crystal & symmetry & method & result & experimental value \\
\hline
PtNiW & P2$_{1}$/m & r²SCAN & enthalpy of formation -0.20 eV per atom & - \\
Fe$_{6}$Cd$_{5}$O$_{14}$ & Cmc2$_{1}$ & r²SCAN & net magnetization 0.00 μB per atom & - \\
MoIrPt$_{14}$S$_{16}$ & Cm & r²SCAN & maximum local magnetic moment 1.88 Bohr magnetons; net magnetization 0.00 T; energy of the lowest non-ferromagnetic order relative to the ferromagnetic state -1 meV per magnetic atom & - \\
InNi$_{4}$Zr & F$\bar{4}$3m & r²SCAN & computed band-gap energy 0.00 eV & - \\
Ni$_{3}$Ge$_{3}$V$_{2}$O$_{12}$ & I2$_{1}$2$_{1}$2$_{1}$ & r2SCAN+U & shear modulus of elasticity 79 GPa; Young's modulus 208 GPa & - \\
Ba2CdO3 & Pnma & r2SCAN+rVV10 & cell volume per atom 19.1 Å3/atom & - \\
scandium aluminate & P6$_{3}$/mmc & r²SCAN & ρ 3.83 g/cm^3; formation energy ΔE$_{cp}$ relative to the most competing phases 83 meV per atom; cohesive energy (E$_{coh}$) 6.73 eV per atom & ScAlO3 (perovskite, Pnma): density = 4.28 g/cm³ \\
W$_{2}$TiKSi$_{6}$N$_{12}$ & P$\bar{6}$2m & r²SCAN & net magnetization 0.00 μB per atom & - \\